DFT results

Compound; System; Method; Remark; Result
InGaZnO4 in the amorphous state; "O atom (bonded to 3 In and 1 Ga; 3.83 Å from the defect) at an O vacancy (charge +2; the missing O was bonded to 3 In and 1 Ga; nearest metals Ga at 2.2 Å, In at 2.2 Å, In at 2.3 Å, In at 2.6 Å and Ga at 3.4 Å)"; HSE06 on r2SCAN geometries; "such values missed their lab check; a learned potential made the glass"; ¹⁷O quadrupolar coupling constant C_Q 2.73 MHz
(101) surface of α-cristobalite SiO2 with 4.9 Q³ silanols per nm²; "reaction O-Zr(C5H5)(NMe2)2* + NH2 → O-Zr(C5H5)(NMe2)(NMeCH2)* + NH3 (hydrogen abstraction by a radical; following O-H* + ZrCp(NMe2)3 → O-Zr(C5H5)(NMe2)2* + HNMe2; the grafted Zr is bonded to one O of the surface), lateral cell size 1.63 nm²"; RPBE//r2SCAN+rVV10; not checked against measurements; "net energy change from isolated reactants to isolated products -0.93 eV; overall reaction energy at the most favourable site found (isolated reactants → isolated products) -1.00 eV; energy of the adsorbed products relative to the separated reactants, prior to desorption -1.21 eV; gaseous product desorption energy 0.28 eV"
reaction Ru(dmbd)(CO)3* → Ru(CO)3* + dmbd* on Ru(0001) precovered with 1.3 dmbd per nm²; 1.59 nm² cell, dmbd: 2,3-dimethylbutadiene; harmonic transition-state theory on RPBE//rev-vdW-DF2; "a lower path may have been missed; only an estimate, as no saddle converged; may be too fast, as any rise to the separated fragments isn't counted"; common logarithm of the reaction probability per surface collision from the gas phase at 300 °C, layer blocking not included -5.6
trisilylamine adsorbed on bare monoclinic HfO2(-111); associative (non-dissociative) adsorption at 0.76 nm⁻²; r2SCAN+rVV10; at best metastable, as a reacted form is lower in r2SCAN+rVV10; "deformation energy of the substrate 1.21 eV; ΔE_def of the adsorbate 2.75 eV; ΔE_int of the deformed adsorbate and slab -5.82 eV; dispersion component of the adsorption energy from the nonlocal correlation functional -0.65 eV"
gaseous TaCl5(NMe3)⁺; doublet, in loosely held pieces, cation of: pentachloro(trimethylamine)tantalum; ωB97X-D3(BJ); -; zero-point energy 3.458 eV